{"compound": "In2AgPdNi2", "space_group": "Amm2", "method": "HSE", "density of states within about 0.2 eV of the Fermi level [states/eV per atom]": 0.284}
{"compound": "Nb5Mo4", "space_group": "P-3m1", "method": "PET-OMat-S (machine-learned potential)", "remark": "without LO-TO splitting", "highest zone-center phonon frequency [cm⁻¹]": 240}
{"compound": "PtTbC2", "space_group": "Amm2", "system": "uniaxially strained by +2% along [100], zero transverse strain", "method": "mBEEF", "net magnetic moment [μB per atom]": 1.45}
{"compound": "SnGaYSi", "space_group": "P4/mmm", "method": "HSE", "remark": "without LO-TO splitting", "highest zone-center phonon frequency [cm⁻¹]": 289}
{"compound": "GaIn5P6", "space_group": "P3m1", "method": "HSE06+D3(BJ)", "computed band gap [eV]": 1.27}
{"compound": "Zn3P2O8", "space_group": "P-1", "method": "GGA-PBEsol", "mean electron effective mass [electron masses]": 0.42}
{"compound": "stannite SnHgCu2S4", "system": "-1% biaxial strain parallel to (001)", "method": "r²SCAN", "energy relative to the unstrained cell [meV/atom]": 1.061, "mean in-plane stress, positive in tension [GPa]": -0.733}
{"compound": "AlAg3F8", "space_group": "C222", "system": "-1% [100] uniaxial strain", "method": "PET-MAD-S 1.6 (machine-learned potential)", "volume [Å³ per atom]": 15.1}
{"compound": "PtCoCu2Al6", "space_group": "P3m1", "method": "MACE-MPA-0 (machine-learned potential)", "volume [Å³ per atom]": 14.8}
{"compound": "C10H24Cu2N4O8", "space_group": "P-1", "system": "at 0.5 gigapascals", "method": "r²SCAN+D4", "remark": "not the ground state; doubtful", "mean electron effective mass [electron masses]": 5.18}
{"compound": "zinc-blende ZnTe", "system": "+3.38% [110]/[001] shear strain", "method": "PBEsol+D3(BJ)", "hole mass (harmonic mean over directions) [m_e]": 0.204, "energy relative to the unstrained cell [meV/atom]": 3.227, "shear stress [GPa]": 1.142, "measured": "unstrained ZnTe (F-43m): hole mass 0.6 m_e (300 K)"}
{"compound": "LaNaK2F6", "space_group": "I4/m", "system": "-1.5% biaxial strain parallel to (001)", "method": "SevenNet-l3i5 (machine-learned potential)", "volume [Å³ per atom]": 18.3}
{"compound": "ordered HgSn0.5Si0.5As2", "space_group": "Aem2", "method": "PET-OMAD-S (machine-learned potential)", "bulk modulus [GPa]": 56}
{"compound": "Cu5NiRu4", "space_group": "P3m1", "method": "GGA-PBEsol", "computed band gap [eV]": 0.00}
{"compound": "Ga2Mn5Ge", "space_group": "I-4m2", "system": "-2% biaxial strain parallel to (001)", "method": "GGA-PBEsol", "remark": "not the ground state", "volume [Å³ per atom]": 12.0}
{"compound": "B2 strontium sulfide", "system": "at 3 gigapascals", "method": "HSE", "lattice constant a [Å]": 3.586, "density [g/cm³]": 4.309, "mean distance to the nearest neighbour [Å]": 3.106, "shortest distance from Sr to its first shell of neighbours [Å]": 3.106, "longest distance from Sr to its first shell of neighbours [Å]": 3.106, "change in volume [%]": -4.757, "measured": "SrS (Fm-3m) at ambient pressure: density 3.643 g/cm³"}